* YVO₄ (yttrium orthovanadate) (I4₁/amd), K dopant on an Y site (K_Y), 1 in every 6 substituted: r2SCAN (remark: doubtful) net spin moment of the cell 0.446 μB, largest spin moment on one atom 0.105 μB
* anatase TiO2 (I41/amd), Zn substituting for Ti, 1 in 10: PBEsol net spin moment of the cell 2 μB, largest spin moment on one atom 0.145 μB
* Ga₂Al₄AsSb₅ (Pmm2), Ge dopant on a Ga site (Ge_Ga), 1 in every 8 substituted: HSE06 (remark: doubtful) net spin moment of the cell 0.250 μB, largest spin moment on one atom 0.032 μB
* tetragonal barium tungstate, Cd dopant on a W site (Cd_W), 1 in every 8 substituted: PBEsol net spin moment of the cell 4 μB
* RbAgI₂ (I-4m2), neutral interstitial Ag (Agᵢ), 36 atoms/cell: DD-r2SCANH (remark: doubtful) net spin moment of the cell 1 μB
* Cs2MoF6 (P-3m1), neutral Cs vacancy, 27-atom cell: vdW-DF2 net spin moment of the cell 5 μB, largest spin moment on one atom 1.315 μB
* YScInN₃ (P4/nmm), neutral N vacancy defect (Vac_N) (next to 1 In and 5 Y), 48 atoms/cell: r2SCAN+D3(BJ)-ATM (remark: doubtful: the moment doesn't fit the electron count, so bands are partly filled on this k-mesh) net spin moment of the cell 0.556 μB, largest spin moment on one atom 0.027 μB
* wurtzite ZnSe (P63mc), Ta substituting for Zn, 4.17% Ta: PBEsol (remark: doubtful: the moment doesn't fit the electron count, so bands are partly filled on this k-mesh) net spin moment of the cell 2.75 μB, largest spin moment on one atom 1.310 μB
* LuScTa2O8 (P2), Mo substituting for Ta (site 2 of 2), 1 in 4: LDA net spin moment of the cell 1 μB, largest spin moment on one atom 0.746 μB
* Mg₄Zn₃O₇ (R3), neutral Zn vacancy defect (Vac_Zn), 28 atoms/cell: PBEsol net spin moment of the cell 1.966 μB, largest spin moment on one atom 0.195 μB
* AgC₄NH₃I (P-1), Al dopant on a C site (Al_C) (site 3 of 4), 1 in every 16 substituted: r2SCAN+D3(BJ) net spin moment of the cell 1 μB, largest spin moment on one atom 0.209 μB
* ordered CdS₀.₆₂₅Se₀.₁₂₅Te₀.₂₅ (Pmm2), P dopant on a Te site (P_Te), 1 in every 4 substituted: r2SCAN+D4 (remark: doubtful: the moment doesn't fit the electron count, so bands are partly filled on this k-mesh) net spin moment of the cell 0.847 μB, largest spin moment on one atom 0.221 μB
* ordered GaP₀.₂₅As₀.₇₅ (Amm2), neutral P vacancy defect (Vac_P), 32 atoms/cell: HSE03 (remark: doubtful) net spin moment of the cell 0.500 μB, largest spin moment on one atom 0.084 μB
* scheelite-type calcium molybdate, Na dopant on a Mo site (Na_Mo), 1 in every 4 substituted: PBEsol net spin moment of the cell 5 μB, largest spin moment on one atom 0.979 μB
* beta-cristobalite silicon dioxide (I-42d), Ir dopant on a Si site (Ir_Si), 1 in every 16 substituted: BLYP net spin moment of the cell 2.999 μB, largest spin moment on one atom 1.780 μB
* PtS (platinum monosulfide) (P4₂/m), Re dopant on a Pt site (Re_Pt) (site 2 of 3), 1 in every 16 substituted: PBEsol net spin moment of the cell 2.995 μB, largest spin moment on one atom 1.566 μB